DFT results

titanium azide trichloride (P1̄)
functional: r2SCAN with spin–orbit coupling
valence spin splitting: 0.00 meV
valence spin splitting coefficient α: 0.00 eV Å
conduction spin splitting: 0.00 meV
conduction spin splitting coefficient α: 0.00 eV Å

Rh₃Ga (Pmmn)
functional: r2SCAN
nearest neighbours (Rh–Ga): 2.66 Å
nearest neighbours (Rh–Rh): 2.66 Å

C14H17ClN2 (P-1)
functional: r2SCAN+rVV10
hole mass (at 3° from a): 5.5 m_e
hole mass (at 4° from b): 8.2 m_e

Li4Cu3FeO8 (R-3m)
functional: r2SCAN+U shifted to the HSE06 gap
calculated onset above band gap: 0.34 eV
onset of direct absorption at 10 per μm: 2.81 eV
direct absorption at 589 nm: 0.00 per μm
efficiency of an ideal solar cell 0.5 μm thick by direct absorption: 12.2 %